## monoclinic La4BiAsPTe [P2/m]
hybrid DFT (HSE06) results
calculated electronic band gap: 0.00 eV

## orthorhombic Ti3Ge [Cmcm], (001)-oriented surface, 9.1 Å film
hybrid DFT (HSE06) results
remark: doubtful: it includes the strain energy of another functional's geometry
specific surface energy: 2.16 J/m^2

## InSb3S2Te4 [Pm]
HSEsol results
calculated electronic band gap: 0.65 eV

## Ru5AuGa6 [Immm], (001) surface, 19.1 Å film
TM results
work function: 4.82 eV